Computed values

When CuInSe2 (R-3m) ((0001) biaxial strain, ε = +3%) is calculated with DFT (r2SCAN), the lattice parameter along the a axis is 3.986 Å, the unit cell dimension c is 18.27 Å, the density ρ is 6.666 g/cm³, the mean nearest-neighbour (NN) spacing is 2.728 Å, the d_min(In–first shell) is 2.828 Å and the longest In bond length in the first coordination shell is 2.828 Å. In experiments on unstrained CuInSe2 (I-42d), the density is 5.65 g/cm³ (298 K).
When In3B4N4P3 (R3m) is calculated with r2SCAN+rVV10, the density of states N(E) averaged over approximately E_F ± 0.4 eV is 0.118 states/eV per atom.
We ran PBEsol+DMFT on Ca2RuBiO6 (Fm-3m) and found that its maximum long-time d-shell magnetic moment in the paramagnetic phase is 2.501 Bohr magnetons and its max. d-shell μ_inst is 2.796 Bohr magnetons.
When Zr3NiGe2Si2 (Pmm2) (under an applied pressure of 20 GPa) is calculated with BEEF-vdW, the calculated band-gap energy is 0.00 eV.
We ran DD-r2SCANH on WInO4 (P-3m1) and found that its calculated band-gap energy is 6.53 eV.
When AlGaS2Se (Cmc21) (+1.6% biaxial strain parallel to (010), zero out-of-plane strain) is calculated with PBEsol+D3(BJ), the hole effective mass m_h* harmonically averaged over directions is 0.860 m0.
When Au5InF8 (R-3m) is calculated with MN15-L, the calculated band-gap energy is 0.00 eV.
We ran DFT-PBEsol on Pd3NiSn2Sb6 (R-3) ((10-10) biaxial strain, ε = +1.5%) and found that its mean atomic volume is 22.2 Å³/atom.
We ran MS2 on Hf4ZrSnN8 (Amm2) (-2.4% [010] uniaxial strain) and found that its calculated band-gap energy is 0.16 eV.
When Zr2TiS3Se3 (R3) (+0.5% [11-20] uniaxial strain) is calculated with r2SCAN0, the calculated smallest direct gap is 2.383 eV.
When RuCoNi2Si8 (R-3m) (-3% [1-100] uniaxial strain) is calculated with DFT-PBEsol, the density of states N(E) averaged over approximately E_F ± 0.4 eV is 0.270 states/eV per atom, the strain energy E_s is 6.600 meV per atom and the stress along the uniaxial loading direction (positive for tension) is -5.163 GPa.
We ran optB88-vdW on InTlF6 (R-3) (remark: doubtful: it includes the strain energy of another functional's geometry) and found that its E_form is -2.24 eV/atom.
When CoPt3Ni4 (Imm2) is calculated with EAM (force field), the lowest zone-centre optic mode frequency (negative when imaginary) is 88.43 1/cm.
When SrP6 (Fddd) is calculated with DFT-PBEsol, the lattice parameter along the a axis is 5.156 Å, the cell parameter along the b axis is 10.81 Å, the unit cell dimension c is 19.82 Å, the density ρ is 3.287 g/cm³, the mean nearest-neighbour (NN) spacing is 2.370 Å and the d_min(Sr–first shell) is 3.020 Å.
We ran hybrid DFT (HSE06) on ScAu2Zn (Fm-3m) and found that its E_form is -0.63 eV/atom.
We ran B1WC on RaAs2O6 (P-31m) (+1.6% [1-100] uniaxial strain) and found that its calculated smallest direct gap is 5.176 eV.